Formula; Space group; Method; N(EF) with SOC [per eV per atom]
TlRu2O8; C2/m; DFT-r2SCAN; 0.60